Calculated properties

Co diffusion along the Σ19 (331)[1-10] symmetric tilt grain boundary in fcc Cu / RPBE (remark: the same calculation in r2SCAN missed its lab check) / energy penalty for substitutional occupancy by Co relative to its most stable state there 0.00 eV / energy of substitutional Co paired with an Cu-site vacancy, relative to the lowest-energy Co state there 0.73 eV / energy of the Co interstitial/interstitialcy relative to the lowest-energy Co configuration there 0.71 eV